{"compound": "L21 NbFe2Al", "method": "GGA-PBE", "theoretical band gap Eg [eV]": 0.29}